First-principles data

CH₃NC(CH₃)NC* → CH₃CNCH₃* + CN* on Cu(111) by optB88-vdW//rev-vdW-DF2 (remark: the same calculation in rev-vdW-DF2 missed its lab check) => intrinsic activation energy of the surface step, from the adsorbed reactant 1.34 eV
gaseous AlH3(CO), name: carbonyltrihydridoaluminium by CCSD(T)//ωB97X-D3(BJ) (remark: not checked against measurements) => vertical ionisation energy (VIE) 10.89 eV, adiabatic IE to a weakly bound cationic complex of fragments 8.98 eV, EA_ad 0.63 eV, vertical detachment energy of the anion 1.52 eV
low-density non-crystalline InGaZnO₄ (mass density 4.75 g/cm³), O atom (bonded to 2 Ga and 1 Zn at 1.82 to 2.10 Å), defect-free, quenched sample 4 by LAK on r2SCAN geometries (remark: such values missed their lab check; a learned potential made the glass) => ¹⁷O C_Q 4.94 MHz
wurtzite Al₀.₇₅Sc₀.₂₅N containing 2.08 at.% lanthanum relative to total cations, stress-free, one quasi-random Al35Sc12LaN48 cell by r2SCAN+rVV10 => mean in-plane Born effective charge of N (plane normal to c) -2.74 e, mean Z*zz of N (z ∥ c) -2.89 e
H-terminated Si(100)-(2×1), one H per dimer atom, etch step (*O)(*Si)(*SiH)SiF + HF(g) → (*O)(*Si)SiF2 + *SiH2 (HF breaking the Si-Si dimer bond; O inserted in one of its back bonds), 1.18 nm² cell by transition-state theory on rev-vdW-DF2//r2SCAN+rVV10 (remark: r2SCAN+rVV10 missed its lab check on barriers) => log10 r (r in s⁻¹ per free site) from the gas phase at 1 Torr, 25 °C -14.5, log10 r (r in s⁻¹ per free site) from the gas phase at 1 Torr, 250 °C -6.9, log10 r (r in s⁻¹ per free site) from the gas phase at 1 Torr, 600 °C -2.8, log10 of the first-order rate constant in s⁻¹ for reaction of the adsorbed reactant at 25 °C -10.0, log10 of the first-order rate constant in s⁻¹ for reaction of the adsorbed reactant at 250 °C -0.4, log10 of the first-order rate constant in s⁻¹ for reaction of the adsorbed reactant at 600 °C 4.7
alpha-cristobalite SiO₂(101) with 4.9 surface NH₂ sites/nm², reaction BuSH → SBu* + H* (by S-H scission, opening one of the surface's Si-O bonds; BuSH = butanethiol), 1.63 nm² cell by ωB97M-V//r2SCAN+rVV10 (remark: not checked against measurements; the slab has a lower form; the surface is metastable, as it has a lower form) => ΔE_rxn (separated reactants → adsorbed products) 1.19 eV
Mo-decorated (202̄1)[12̄10] symmetric tilt grain boundary in hcp Ru, substituting for Ru, 1.39 solute atoms per nm² by LAK + Landauer transport (remark: the same calculation in r2SCAN missed its lab check on pure metals' clean boundaries; may not be converged) => excess specific resistance relative to the clean boundary 0.053 fΩ m², AR 0.520 fΩ m², mean probability of electron backscattering at the interface 43.9 %, Landauer G/A 0.8444 ×10¹⁵ S/m²
gas-phase ion-pair formation e⁻ + Ni(dmamp)2 → Ni(dmamp)⁻ + dmamp⁺ (rearranged) + e⁻, dmamp: 1-dimethylamino-2-methyl-2-propoxo by r2SCAN-D4//ωB97X-D3(BJ) (remark: not checked against measurements; a ground state's spin is unsure) => 0 K thermochemical limit for the reaction 9.06 eV
wurtzite InN (space group P63mc), As on N's site by r2SCAN meta-GGA => Q_Bader(As), q = +1 -0.87 e, Q_Bader(As), q = 0 -1.01 e
unsupported 4-cation-layer (011) slab cleaved from ferroelectric o-ZrO₂ (Pca21), polar axis c, with 1 × (F⁻ added on the positive face and O replaced by F on the negative face) per 38 Å² cell by HSE06 on r2SCAN+rVV10 geometries (remark: not checked against measurements; the k-mesh can miss a band edge) => electron affinity E_vac − EC (bulk EC, surface with positive bound polarization charge) 3.75 eV, EA (bulk band edge, negative polar face) 1.83 eV
cubic zincblende Ga₀.₇₅Sc₀.₂₅N having O on 12.5% of its anion sites and compensating vacancies on 4.17% of its cation sites, stress-free, one quasi-random Ga34Sc12N42O6 cell by r2SCAN+rVV10 => mean Ga charge state from Bader partitioning, positive for electron loss 1.65 e, mean Sc charge state from Bader partitioning, positive for electron loss 1.90 e, mean N charge state from Bader partitioning, positive for electron loss -1.69 e, mean O charge state from Bader partitioning, positive for electron loss -1.34 e
one N atom replacing one O atom in amorphous In-Ga-Zn oxide (In:Ga:Zn atomic ratio 2:3:1), at an O site originally bonded to Ga at 1.87 Å, In at 2.12 Å, In at 2.14 Å by r2SCAN meta-GGA (remark: a learned potential made the glass; not checked against measurements, and a related check on crystals missed; one site in one model) => ΔE for filling V_O with ½N₂ (q = 0 → -1, EF = E_CBM, negative if favorable) 0.95 eV, ΔE for filling V_O with ½N₂ (q = +2 → -1, EF = E_CBM, negative if favorable) 1.04 eV
Nb3Rh (space group Pm-3n), r2SCAN structure by r2SCAN + Boltzmann transport with a constant mean free path (remark: this method missed its lab check; the bands' parts of the mean Hall coefficient nearly cancel, so unequal scattering could change even its sign) => apparent carrier density 1/(e·abs(⟨RH⟩)) at 295 K 10.3 ×10²² cm⁻³, μ_Hall/ℓ (T = 295 K, MFP ℓ in nm) 0.411 cm² V⁻¹ s⁻¹
N adsorbed on clean Mo(110), coverage 3.6 nm⁻², reaction 1/2 N2(g) → N(surface), 0.84 nm² cell by rev-vdW-DF2//r2SCAN+rVV10 (remark: r2SCAN+rVV10 missed its lab check) => ΔEr averaged over coverage from 0 to this value -1.88 eV, average reaction energy from 1.2 per nm² to this coverage -1.97 eV
gaseous BHFCl, name: chlorofluoroborane by ωB97M-V//ωB97X-D3(BJ) (remark: not checked against measurements; the ion is at best metastable) => EA_ad -0.33 eV, vertical detachment energy of the anion 0.81 eV
gaseous Ta(NH2)4, name: tetraamidotantalum by r2SCAN-D4//ωB97X-D3(BJ) (remark: not checked against measurements) => vertical ionisation energy (VIE) 5.51 eV, AIE 4.82 eV